Relaxed structures from a DFT study of a Ga vacancy near the interface of SiO2 on GaN(1-100)

They can include metastable forms and reference structures, such as a clean host or a free molecule. Learned potentials proposed many of the starting structures, and made any amorphous part.

A periodic cell (Ga79H4N80O70Si35, charge +1), relaxed in r2SCAN:
268
Lattice="12.7344 0 0 0 10.3688 0 -0.7418 0.9081 25.2844" pbc="T T T"
N 10.916 4.682 0.123
Ga 10.924 2.725 0.486
Ga 10.941 7.973 0.598
Ga 1.41 8.072 0.59
N 10.862 9.91 0.622
N 1.483 10.056 0.591
Ga 1.419 2.796 0.693
N 7.754 4.637 0.667
N 1.403 4.755 0.672
N 4.58 4.871 0.654
Ga 7.744 8.049 0.672
Ga 4.607 2.912 0.81
Ga 4.562 8.093 0.793
N 4.637 10.045 0.819
Ga 7.757 2.721 0.938
N 7.71 10.014 0.883
Ga 12.403 5.479 1.165
Ga 9.443 5.417 1.273
Ga 12.535 0.234 1.486
N 12.507 2.204 1.55
N 12.553 7.366 1.542
Ga 2.967 5.524 1.598
Ga 6.208 5.472 1.625
N 9.355 7.309 1.584
Ga 9.362 0.213 1.71
Ga 3.001 0.304 1.687
N 9.443 2.181 1.695
N 2.997 2.259 1.692
N 6.175 7.406 1.681
N 2.93 7.456 1.676
Ga 6.166 0.297 1.826
N 6.137 2.242 1.831
N 11.585 4.498 2.84
N 10.345 4.488 2.883
N 12.569 9.966 3.345
Ga 12.445 2.672 3.444
N 2.963 4.826 3.443
Ga 12.495 7.96 3.421
Ga 9.485 2.69 3.549
Ga 2.972 2.855 3.514
N 6.189 4.82 3.481
Ga 9.423 7.926 3.47
Ga 2.964 8.079 3.495
Ga 6.167 8.054 3.509
N 9.339 9.926 3.497
N 2.985 10.022 3.502
Ga 6.179 2.857 3.612
N 6.163 9.992 3.606
Ga 1.352 0.249 4.375
N 7.826 2.244 4.438
N 1.347 2.25 4.375
Ga 4.565 5.47 4.42
N 1.383 7.409 4.42
N 4.558 7.409 4.42
N 7.769 7.394 4.423
N 10.979 7.481 4.377
Ga 10.977 10.452 4.418
Ga 7.801 0.235 4.455
Ga 4.556 0.276 4.475
N 10.986 2.049 4.483
N 4.556 2.236 4.461
Ga 1.637 5.566 4.59
Ga 7.506 5.56 4.626
N 4.569 4.816 6.247
Ga 10.966 7.944 6.204
N 1.377 9.99 6.213
Ga 1.357 2.819 6.254
Ga 7.793 2.818 6.304
Ga 4.564 2.853 6.296
Ga 10.951 2.853 6.29
N 10.938 4.723 6.317
N 1.382 4.779 6.255
N 7.759 4.776 6.288
Ga 1.356 8.047 6.301
Ga 4.557 8.037 6.287
Ga 7.792 8.041 6.307
N 10.958 9.928 6.27
N 4.555 9.982 6.277
N 7.767 9.981 6.274
N -0.193 2.169 7.182
N 2.963 2.203 7.152
N 6.17 2.204 7.168
N 9.352 2.17 7.208
Ga 2.979 5.447 7.22
Ga 6.152 5.442 7.234
Ga 9.427 5.406 7.173
Ga 12.456 5.411 7.163
N -0.186 7.367 7.221
N 2.963 7.394 7.209
N 6.159 7.388 7.175
N 9.37 7.363 7.173
Ga 2.955 10.616 7.183
Ga 6.16 10.615 7.183
Ga 9.386 10.595 7.186
Ga 12.521 10.595 7.186
Ga -0.218 2.839 9.004
Ga 2.962 2.828 8.995
Ga 6.173 2.831 9.021
Ga 9.348 2.837 9.044
N -0.197 4.789 9.029
N 2.966 4.788 9.01
N 6.164 4.786 9.029
N 9.337 4.781 9.037
Ga 6.149 8.022 9.037
Ga 9.381 8.004 9.006
N -0.197 9.953 9.011
N 2.96 9.971 9.001
N 6.149 9.968 8.994
N 9.354 9.958 9.01
Ga -0.179 8.004 9.075
Ga 2.959 8.03 9.089
N 1.376 2.171 9.88
N 4.568 2.18 9.878
Ga 4.561 5.441 9.927
Ga 1.368 5.453 9.946
N 7.764 7.357 9.877
Ga 4.554 10.59 9.932
Ga 7.748 10.619 9.899
Ga 10.95 10.601 9.929
N 7.743 2.203 9.969
N 10.938 2.191 9.954
Ga 7.774 5.405 9.971
Ga 10.935 5.397 9.967
N 4.555 7.39 9.998
N 10.957 7.354 9.965
Ga 1.379 10.577 9.96
N 1.41 7.397 10.098
Ga 4.55 2.839 11.686
Ga 1.378 2.865 11.661
N 1.368 4.827 11.749
N 4.56 4.796 11.714
Ga 7.774 8.029 11.667
N 10.949 9.946 11.74
N 4.532 9.952 11.745
N 7.722 9.973 11.694
Ga 7.713 2.827 11.836
Ga 10.941 2.841 11.795
N 7.775 4.768 11.817
N 10.91 4.787 11.818
Ga 10.96 7.997 11.787
N 1.389 9.928 11.779
Ga 4.575 8.02 11.878
Ga 1.416 8.009 12.041
N 2.95 2.219 12.541
N -0.164 2.142 12.628
N 6.251 7.327 12.631
Ga 9.329 10.576 12.617
N 6.085 2.133 12.73
N 9.337 2.14 12.658
Ga 2.981 5.405 12.694
Ga 6.148 5.371 12.69
N 9.323 7.41 12.662
Ga -0.203 10.543 12.71
Ga 6.136 10.54 12.689
Ga 2.961 10.609 12.744
Ga -0.215 5.363 12.772
Ga 9.34 5.428 12.809
N -0.239 7.317 12.917
N 3.102 7.361 13.135
H 9.367 2.423 13.64
Si 2.891 2.85 14.19
O 2.885 4.437 14.192
O 5.982 4.396 14.213
O 6.095 9.531 14.211
O 9.171 9.761 14.211
H 2.891 10.268 14.218
Si 0.031 2.757 14.262
Si 5.752 2.822 14.34
O -0.188 4.34 14.276
Si 6.376 7.959 14.281
Si 9.224 8.165 14.274
O -0.233 9.614 14.285
Si 12.156 8.07 14.522
O 9.422 4.958 14.563
O 1.5 2.285 14.8
O 4.271 2.334 14.841
Si 3.635 7.469 14.92
O 7.835 7.585 14.907
O 10.614 7.727 14.95
O 5.215 7.069 14.972
O 11.628 1.934 15.063
O 6.685 2.117 15.416
O 3.683 8.909 15.708
O 0.19 7.382 15.755
O 2.86 6.436 15.885
Si 9.325 4.692 16.143
O 7.881 4.104 16.544
Si 11.357 2.312 16.608
O 10.372 3.561 16.633
Si 7.258 2.658 16.82
O 8.241 1.437 17.132
O 9.561 5.934 17.144
O 0.03 2.737 17.263
Si 3.893 9.168 17.31
O 10.782 1.045 17.428
Si 0.098 7.597 17.372
Si 2.778 6.42 17.517
O 0.397 9.176 17.574
O 2.799 10.306 17.68
O 1.233 6.599 17.961
O 3.618 7.72 18.005
O 5.291 9.628 18.016
O 6.258 2.882 18.051
O 11.456 7.304 18.145
Si 9.356 1.063 18.193
O 3.41 5.107 18.214
Si 10.086 6.547 18.533
Si 1.427 10.005 18.488
Si 0.408 2.519 18.816
O 9.053 10.006 18.809
O 0.801 0.983 19.074
O 8.924 7.498 19.123
O 1.597 3.5 19.158
O 9.366 2.222 19.327
O 4.097 2.76 19.351
Si 3.08 4.004 19.363
Si 5.684 2.527 19.505
Si 5.625 9.826 19.617
O 1.801 9.024 19.695
O 11.908 2.934 19.752
O 10.384 5.524 19.777
Si 8.556 8.885 19.836
O 6.006 1.003 19.891
O 6.946 8.976 20.06
Si 10.554 2.393 20.415
O 4.314 9.489 20.533
O 6.306 3.439 20.705
Si 2.892 8.748 20.827
O 3.156 4.603 20.859
O 3.204 7.181 20.892
O 10.861 0.917 20.972
O 8.109 5.339 21.065
Si 9.712 5.082 21.182
O 5.443 5.872 21.231
O 9.432 9.063 21.212
O 10.037 3.516 21.456
Si 6.644 4.806 21.484
Si 3.841 5.875 21.529
O 12.074 8.99 21.759
Si 10.714 9.895 21.772
O 2.078 9.145 22.163
O 10.318 5.881 22.493
Si 0.59 9.295 22.778
O 6.692 4.685 23.119
O 3.457 5.808 23.122
O 0.323 10.883 23.114
O 10.539 10.385 23.303
O 2.646 0.93 23.833
O 8.22 11.054 23.801
Si 9.859 6.517 23.899
O 8.239 6.655 23.852
O 5.442 11.12 23.874
O 5.618 6.824 24.142
Si 9.761 1.026 24.244
Si 1.108 1.312 24.243
Si 6.893 5.863 24.189
O 0.539 8.434 24.152
O 10.133 2.583 24.289
O 10.423 7.949 24.311
O 0.796 2.876 24.367
Si 4.024 6.642 24.366
H 7.027 8.748 24.45
Si 6.88 1.205 24.522
Si 4.045 1.343 24.489
O 3.47 8.125 24.526
O 4.097 2.939 24.551
O 7.001 2.777 24.654
H 0.757 5.966 24.979

A periodic cell (Ga79H4N80O70Si35, charge -1, net moment 2 μB), relaxed in r2SCAN:
268
Lattice="12.7344 0 0 0 10.3688 0 -0.7418 0.9081 25.2844" pbc="T T T"
N 10.889 4.7 0.379
Ga 10.904 2.727 0.59
N 1.414 4.75 0.625
N 4.577 4.843 0.624
Ga 10.924 7.936 0.644
Ga 1.401 8.042 0.604
N 10.857 9.888 0.638
N 1.474 10.031 0.594
Ga 1.408 2.796 0.686
N 7.694 4.608 0.651
Ga 7.737 8.014 0.686
Ga 4.606 2.886 0.811
Ga 4.557 8.058 0.814
N 4.629 10.015 0.83
N 7.702 9.984 0.9
Ga 7.752 2.71 0.955
Ga 12.476 5.429 1.401
Ga 12.524 0.235 1.491
N 12.515 2.179 1.562
Ga 9.331 5.353 1.557
Ga 2.967 5.474 1.597
N 9.338 7.312 1.603
N 12.55 7.374 1.566
Ga 9.353 0.208 1.73
Ga 2.992 0.284 1.697
N 9.421 2.141 1.722
N 2.987 2.235 1.685
Ga 6.186 5.413 1.663
N 2.921 7.419 1.675
N 6.164 7.364 1.685
Ga 6.158 0.27 1.844
N 6.124 2.207 1.837
N -0.032 4.713 3.203
N 9.234 4.737 3.317
Ga 12.49 2.803 3.423
N 2.966 4.811 3.438
Ga 9.331 7.927 3.448
Ga 12.561 7.993 3.402
N 12.54 9.968 3.365
Ga 2.966 2.855 3.509
Ga 9.394 2.877 3.52
N 6.138 4.803 3.502
Ga 2.949 8.021 3.508
Ga 6.165 7.989 3.528
N 9.352 9.909 3.523
N 2.972 9.979 3.501
Ga 6.168 2.859 3.615
N 6.153 9.941 3.612
Ga 1.357 0.246 4.374
Ga 10.961 0.211 4.387
N 1.359 2.198 4.382
N 7.786 2.174 4.45
N 10.964 2.167 4.415
Ga 1.341 5.435 4.37
Ga 4.551 5.439 4.406
Ga 7.826 5.403 4.378
N 1.362 7.379 4.419
N 4.541 7.386 4.43
N 7.759 7.357 4.426
N 10.967 7.588 4.395
Ga 4.548 0.248 4.459
Ga 7.78 0.226 4.456
N 4.542 2.201 4.458
Ga 1.358 2.833 6.221
Ga 10.947 2.884 6.231
N 1.372 4.789 6.206
N 4.56 4.794 6.247
N 7.764 4.781 6.235
N 1.372 9.969 6.216
N 10.955 9.953 6.237
Ga 4.558 2.841 6.273
Ga 7.78 2.83 6.266
Ga 1.369 8.016 6.259
Ga 4.551 8.015 6.271
Ga 7.767 8.001 6.258
Ga 10.961 7.983 6.278
N 4.549 9.966 6.278
N 7.762 9.952 6.28
N 10.952 4.758 6.354
N 2.954 2.194 7.149
Ga 2.953 5.429 7.144
Ga 6.178 5.421 7.145
Ga 9.386 5.404 7.137
N -0.206 2.179 7.16
N 6.166 2.193 7.166
N 9.358 2.179 7.186
Ga 12.499 5.413 7.151
N -0.183 7.375 7.226
N 2.956 7.383 7.209
N 6.151 7.374 7.172
N 9.36 7.368 7.173
Ga -0.205 10.606 7.16
Ga 2.95 10.61 7.161
Ga 6.158 10.606 7.16
Ga 9.367 10.604 7.159
Ga -0.222 2.842 8.973
Ga 2.96 2.836 8.966
Ga 6.171 2.84 8.989
Ga 9.348 2.841 9.009
N -0.195 4.793 9.032
N 2.959 4.793 8.983
N 6.169 4.792 8.998
N 9.338 4.785 9.027
Ga 6.146 8.014 9.005
Ga 9.369 8.009 8.992
N -0.201 9.96 9
N 2.957 9.969 8.995
N 6.147 9.964 8.989
N 9.355 9.965 8.999
Ga -0.175 8.012 9.066
Ga 2.958 8.024 9.06
N 1.373 2.175 9.867
N 4.567 2.184 9.867
N 10.937 2.199 9.943
Ga 4.562 5.439 9.877
Ga 7.767 5.404 9.941
Ga 10.932 5.403 9.944
Ga 1.379 5.453 9.925
N 7.761 7.359 9.872
Ga 1.379 10.582 9.937
Ga 4.553 10.593 9.906
Ga 7.742 10.624 9.874
Ga 10.948 10.61 9.908
N 7.743 2.208 9.955
N 4.552 7.39 9.988
N 10.955 7.362 9.959
N 1.41 7.399 10.096
Ga 1.379 2.871 11.637
Ga 7.773 8.034 11.649
Ga 4.552 2.848 11.659
N 1.37 4.833 11.741
N 4.563 4.805 11.687
N 4.532 9.959 11.732
N 7.722 9.979 11.68
N 10.949 9.953 11.731
Ga 7.716 2.834 11.807
Ga 10.942 2.849 11.772
N 7.781 4.776 11.811
N 10.908 4.796 11.814
Ga 4.576 8.024 11.847
Ga 10.957 8.003 11.771
N 1.387 9.934 11.768
Ga 1.412 8.013 12.017
N 2.953 2.228 12.526
N -0.161 2.148 12.618
N 9.339 2.148 12.646
N 6.25 7.335 12.623
Ga 9.327 10.584 12.595
N 6.088 2.142 12.718
Ga 2.988 5.411 12.668
Ga 6.147 5.377 12.66
N 9.321 7.421 12.658
Ga -0.203 10.547 12.695
Ga 6.135 10.547 12.665
Ga 2.962 10.616 12.721
Ga -0.214 5.367 12.756
Ga 9.342 5.437 12.807
N -0.242 7.323 12.915
N 3.105 7.369 13.123
H 9.365 2.426 13.629
Si 0.038 2.761 14.245
Si 2.899 2.86 14.168
O 2.899 4.448 14.175
O 5.984 4.409 14.196
O 6.095 9.544 14.198
O 9.169 9.778 14.197
H 2.887 10.287 14.199
Si 5.758 2.834 14.32
O -0.189 4.343 14.268
Si 6.375 7.971 14.264
Si 9.221 8.181 14.261
O -0.227 9.619 14.278
Si 12.151 8.077 14.514
O 9.451 5.027 14.59
O 1.509 2.301 14.79
O 4.278 2.345 14.829
Si 3.634 7.481 14.893
O 7.832 7.606 14.903
O 5.215 7.087 14.968
O 10.607 7.753 14.952
O 11.649 1.924 15.056
O 6.692 2.142 15.408
O 3.677 8.92 15.69
O 0.17 7.384 15.76
O 2.854 6.45 15.862
Si 9.352 4.711 16.16
O 7.895 4.132 16.529
Si 11.366 2.298 16.596
O 10.377 3.542 16.607
Si 7.268 2.689 16.808
O 8.248 1.47 17.134
O 9.608 5.887 17.238
O 0.033 2.728 17.263
Si 3.895 9.174 17.291
O 10.781 1.038 17.419
Si 0.097 7.6 17.376
Si 2.785 6.426 17.492
O 0.399 9.18 17.569
O 2.798 10.31 17.665
O 1.242 6.602 17.948
O 6.266 2.92 18.037
O 3.628 7.722 17.98
O 5.291 9.638 17.999
Si 9.359 1.079 18.196
O 3.416 5.108 18.178
O 11.476 7.306 18.186
Si 1.434 10.002 18.484
Si 10.115 6.546 18.616
Si 0.42 2.517 18.815
O 9.032 10.025 18.805
O 0.808 0.979 19.074
O 1.625 3.487 19.131
O 8.934 7.514 19.137
O 9.392 2.243 19.323
O 4.128 2.791 19.361
Si 3.096 4.023 19.351
Si 5.716 2.554 19.501
Si 5.626 9.847 19.602
O 1.818 9.012 19.676
O 11.928 2.945 19.752
Si 8.554 8.902 19.845
O 6.032 1.02 19.852
O 10.433 5.598 19.915
O 6.938 8.984 20.047
Si 10.576 2.396 20.424
O 4.305 9.543 20.512
O 6.366 3.443 20.693
O 3.144 4.649 20.828
Si 2.904 8.763 20.826
O 10.881 0.909 20.944
O 3.275 7.211 20.872
O 8.153 5.338 21.124
O 5.468 5.848 21.202
O 9.423 9.093 21.215
Si 9.753 5.088 21.309
O 10.069 3.502 21.477
Si 6.676 4.802 21.513
Si 3.87 5.89 21.526
O 12.062 8.992 21.766
Si 10.713 9.911 21.793
O 2.065 9.137 22.144
O 10.346 5.78 22.678
Si 0.584 9.291 22.789
O 6.678 4.665 23.129
O 3.46 5.816 23.099
O 0.327 10.88 23.106
O 10.534 10.429 23.303
O 2.642 0.889 23.84
O 8.216 11.052 23.82
O 8.255 6.587 23.889
O 5.436 11.086 23.885
Si 9.858 6.465 24.083
O 5.619 6.82 24.077
O 0.544 8.429 24.149
Si 6.881 5.843 24.222
Si 9.751 1.039 24.287
Si 1.108 1.289 24.261
O 10.106 2.602 24.349
O 10.415 7.931 24.349
O 0.801 2.853 24.362
Si 4.037 6.632 24.366
Si 4.038 1.307 24.507
O 4.073 2.903 24.547
O 3.478 8.114 24.521
H 7.024 8.725 24.461
Si 6.868 1.181 24.551
O 6.96 2.753 24.668
H 0.733 5.98 24.94

A periodic cell (Ga79H4N80O70Si35, charge +2, net moment 1 μB), relaxed in r2SCAN:
268
Lattice="12.7344 0 0 0 10.3688 0 -0.7418 0.9081 25.2844" pbc="T T T"
N 10.898 4.706 0.391
Ga 10.908 2.732 0.58
N 1.417 4.748 0.619
N 4.582 4.841 0.616
Ga 10.931 7.942 0.633
Ga 1.407 8.043 0.587
N 10.858 9.892 0.629
N 1.474 10.029 0.586
Ga 1.411 2.795 0.669
N 7.717 4.615 0.675
Ga 7.741 8.016 0.675
Ga 4.605 2.883 0.794
Ga 4.56 8.06 0.796
N 4.629 10.014 0.823
Ga 7.749 2.708 0.94
N 7.704 9.984 0.896
Ga 12.486 5.434 1.389
Ga 12.526 0.234 1.468
N 12.517 2.178 1.557
Ga 6.186 5.419 1.645
Ga 9.354 5.362 1.555
Ga 2.973 5.475 1.574
N 9.345 7.314 1.603
N 12.556 7.376 1.562
Ga 9.354 0.211 1.711
Ga 2.993 0.283 1.68
N 9.421 2.149 1.723
N 2.987 2.233 1.678
N 2.925 7.418 1.666
N 6.166 7.365 1.679
Ga 6.158 0.269 1.828
N 6.123 2.207 1.829
N -0.044 4.717 3.205
Ga 12.501 2.801 3.399
N 9.271 4.749 3.357
N 2.972 4.809 3.43
Ga 9.33 7.937 3.433
Ga 12.559 7.99 3.387
N 12.537 9.967 3.362
Ga 2.969 2.853 3.49
Ga 9.39 2.864 3.509
N 6.149 4.803 3.498
Ga 2.95 8.022 3.488
Ga 6.161 7.994 3.51
N 9.35 9.917 3.518
N 2.97 9.978 3.496
Ga 6.163 2.856 3.599
N 6.153 9.945 3.609
Ga 1.353 5.441 4.338
Ga 1.356 0.244 4.355
Ga 4.546 0.247 4.442
Ga 7.777 0.227 4.438
Ga 10.962 0.199 4.363
N 1.358 2.197 4.38
N 7.786 2.18 4.45
N 10.966 2.169 4.412
Ga 4.553 5.441 4.386
Ga 7.809 5.417 4.37
N 1.362 7.38 4.415
N 4.54 7.386 4.427
N 7.759 7.362 4.423
N 10.962 7.573 4.391
N 4.541 2.2 4.456
Ga 1.359 2.827 6.203
Ga 10.935 2.774 6.224
N 1.363 4.787 6.194
N 4.553 4.792 6.242
N 7.752 4.78 6.237
Ga 1.371 8.02 6.237
Ga 7.753 8.008 6.24
N 1.367 9.97 6.218
N 10.945 9.957 6.238
Ga 4.553 2.839 6.258
Ga 7.768 2.825 6.256
Ga 4.546 8.016 6.254
Ga 10.946 7.996 6.262
N 4.545 9.966 6.277
N 7.758 9.954 6.277
N 10.927 4.688 6.499
Ga 2.954 5.43 7.125
Ga 6.158 5.423 7.136
Ga -0.209 10.593 7.146
Ga 2.948 10.611 7.141
Ga 6.155 10.607 7.139
N -0.209 2.173 7.166
N 2.948 2.194 7.15
N 6.16 2.192 7.169
N 9.347 2.173 7.197
Ga -0.174 5.442 7.16
Ga 9.294 5.434 7.181
N -0.194 7.379 7.218
N 2.949 7.383 7.208
N 6.145 7.373 7.173
N 9.351 7.372 7.18
Ga 9.353 10.591 7.16
Ga -0.238 2.831 8.971
Ga 2.956 2.84 8.954
Ga 6.171 2.843 8.979
Ga 9.336 2.828 9.018
N -0.222 4.787 9.015
N 2.947 4.795 8.979
N 6.163 4.793 9.001
N 9.332 4.78 9.036
Ga 2.951 8.019 9.044
Ga 6.147 8.008 8.994
Ga 9.354 8.011 9.002
N -0.221 9.952 9.006
N 2.953 9.97 9.005
N 6.155 9.959 8.984
N 9.348 9.964 9.012
Ga -0.199 8.004 9.059
Ga 4.577 10.599 9.846
N 1.366 2.171 9.87
N 4.561 2.183 9.873
Ga 4.554 5.441 9.859
Ga 1.367 5.451 9.905
N 7.747 7.358 9.896
Ga 1.351 10.585 9.884
Ga 7.738 10.625 9.879
Ga 10.933 10.607 9.921
N 7.733 2.211 9.968
N 10.929 2.196 9.954
Ga 7.749 5.406 9.955
Ga 10.919 5.406 9.959
N 4.545 7.392 9.987
N 10.941 7.36 9.971
N 1.393 7.397 10.09
Ga 1.333 2.884 11.626
Ga 4.586 2.875 11.648
N 1.342 4.828 11.727
N 4.557 4.816 11.681
Ga 7.755 8.031 11.674
N 4.557 9.946 11.741
N 7.711 9.979 11.69
Ga 7.72 2.845 11.815
Ga 10.925 2.848 11.781
N 7.771 4.786 11.833
N 10.899 4.793 11.823
Ga 4.581 7.995 11.829
Ga 10.93 7.993 11.786
N 1.38 9.913 11.798
N 10.948 9.945 11.754
Ga 1.368 7.968 11.992
Ga 2.971 10.721 12.322
N 2.949 2.223 12.516
N -0.169 2.137 12.62
Ga 2.966 5.367 12.633
Ga 9.317 10.59 12.604
N 6.083 2.165 12.733
N 9.331 2.151 12.658
Ga 6.141 5.379 12.682
N 6.216 7.346 12.681
N 9.3 7.429 12.686
Ga -0.232 10.55 12.725
Ga 6.166 10.584 12.686
Ga -0.237 5.352 12.78
Ga 9.338 5.445 12.831
N -0.256 7.312 12.926
N 3.077 7.348 13.09
H 9.359 2.421 13.644
Si 2.888 2.836 14.181
O 2.878 4.418 14.156
O 5.886 4.429 14.218
O 6.039 9.601 14.221
O 9.131 9.801 14.207
Si 0.036 2.729 14.258
Si 5.738 2.841 14.346
O -0.136 4.315 14.278
Si 6.35 8.034 14.302
Si 9.203 8.206 14.286
O -0.092 9.595 14.292
Si 12.162 8.075 14.532
O 9.523 5.072 14.601
O 1.517 2.209 14.767
O 4.256 2.279 14.814
Si 3.553 7.412 14.802
O 7.8 7.648 14.929
O 10.611 7.821 14.959
O 11.651 1.887 15.056
O 5.134 7.271 15.076
O 6.665 2.164 15.436
H 2.607 9.524 15.518
O 3.444 9.026 15.569
O 2.785 6.451 15.813
O 0.168 7.376 15.777
Si 9.401 4.718 16.169
O 7.929 4.144 16.47
Si 11.379 2.272 16.608
O 10.42 3.538 16.595
Si 7.301 2.716 16.817
O 8.28 1.489 17.106
O 0.071 2.676 17.24
O 9.652 5.883 17.252
O 10.791 1.018 17.428
Si 0.089 7.608 17.398
Si 3.906 9.221 17.377
Si 2.781 6.405 17.46
O 0.402 9.197 17.549
O 2.756 10.322 17.574
O 3.696 7.71 17.828
O 1.271 6.642 17.956
O 5.298 9.696 17.995
O 6.33 2.976 18.058
O 3.434 5.104 18.122
Si 9.361 1.076 18.198
O 11.487 7.322 18.215
Si 1.415 10.014 18.492
Si 10.128 6.543 18.646
Si 0.44 2.527 18.81
O 9.002 10.021 18.783
O 0.842 0.99 19.103
O 1.654 3.496 19.093
O 8.936 7.509 19.137
O 9.4 2.244 19.317
O 4.166 2.803 19.329
Si 3.126 4.028 19.327
Si 5.758 2.59 19.512
O 1.909 8.996 19.605
Si 5.665 9.885 19.632
O 11.933 2.957 19.716
O 6.085 1.049 19.836
Si 8.562 8.9 19.843
O 10.461 5.602 19.934
O 6.94 8.978 20.042
Si 10.592 2.397 20.414
O 4.317 9.595 20.491
O 6.382 3.453 20.724
O 3.177 4.686 20.783
O 3.347 7.24 20.841
Si 2.936 8.778 20.826
O 10.91 0.905 20.912
O 8.185 5.337 21.138
O 5.508 5.862 21.207
O 9.43 9.105 21.204
Si 9.782 5.081 21.328
O 10.1 3.494 21.478
Si 6.708 4.814 21.535
Si 3.912 5.907 21.511
O 12.067 8.989 21.75
Si 10.725 9.919 21.779
O 2.057 9.148 22.103
O 10.368 5.769 22.698
Si 0.583 9.29 22.778
O 3.481 5.828 23.076
O 0.328 10.877 23.094
O 6.705 4.679 23.15
O 10.541 10.444 23.285
O 2.643 0.88 23.831
O 8.219 11.047 23.812
O 8.274 6.609 23.912
O 5.438 11.079 23.877
Si 9.877 6.473 24.087
O 5.634 6.825 24.104
O 0.563 8.425 24.134
Si 1.11 1.288 24.246
Si 6.904 5.858 24.237
Si 9.751 1.045 24.271
O 10.1 2.608 24.347
O 0.802 2.851 24.352
Si 4.045 6.633 24.355
O 10.445 7.934 24.351
Si 6.87 1.177 24.538
Si 4.04 1.304 24.493
O 4.076 2.9 24.535
O 3.479 8.114 24.508
H 7.037 8.73 24.452
O 6.963 2.75 24.661
H 0.731 5.979 24.932
